Crystal	Space group	System	Theory	Result
Bi6TeSe5	P3m1	+2% biaxial strain in the (0001) plane, other dimensions held	PBE+D3(BJ)	mean distance to the nearest neighbour 2.990 Å; shortest distance from Te to its first shell of neighbours 3.074 Å; longest distance from Te to its first shell of neighbours 3.074 Å
tetragonal RuFe2Pt	#123	same cell size and shape as RuFe2Ni	DFT-PBEsol	density of states within about 0.2 eV of the Fermi level 1.495 states/eV per atom; spin polarisation near the Fermi level -34.24 %; largest spin moment on one atom 2.427 μB